DFT results

Task: estimate the DFT-r2SCAN result for the (010) surface of HgP4 (P21/c) (15.6 Å film).
Answer: ionization energy 5.12 eV

Task: estimate the r2SCAN+D3(BJ) result for a sheet of In2TeSe (P3m1) (1 layer) (remark: doubtful).
Answer: ionization energy 5.91 eV

Q: What does DFT-PBEsol give for the ordered Mg₀.₂₅Zn₀.₇₅O (010) surface (Amm2) (7.8 Å film)?
A: The ionization energy is 5.94 eV.

Task: estimate the revTPSS result for a (110) film of HgTe (about 12 Å thick, with S for the outermost Te).
Answer: ionization energy 5.16 eV

Task: estimate the DFT-PBEsol result for a (101̄0)-oriented film of SZn (about 13 Å thick, with Te for the outermost S).
Answer: ionization energy 4.49 eV

Q: What does RPBE+D3 give for the CCdSSi (112̄0) surface (P3m1) (10.0 Å film)?
A: The ionization energy is 4.66 eV.

Task: estimate the DFT (LDA) result for the Si (110) surface (13.6 Å film, hydrogen-capped).
Answer: ionization energy 4.61 eV

Task: estimate the PBE+D3 result for the (010) surface of Al2PAs (Cm) (4.0 Å film).
Answer: ionization energy 5.66 eV